First-principles data

Q: What does r²SCAN give for Fe8Pt4NiPd [Amm2, no. 38] (remark: doubtful: it includes the strain energy of another functional's geometry)?
A: The formation energy is -0.08 eV per atom.

Task: estimate the PBEsol result for TiV3B4 [Cm, no. 8] (remark: doubtful: it relaxed to a cell whose proportions differ from the given one's by over 8%).
Answer: formation energy -0.90 eV per atom

Task: estimate the r²SCAN result for ZrSnO4 [Pmma, no. 51].
Answer: formation energy -2.77 eV per atom

Q: What does r²SCAN give for Rh3Ru4Ti [Pmm2, no. 25] (remark: doubtful: it includes the strain energy of another functional's geometry)?
A: The formation energy is -0.16 eV per atom.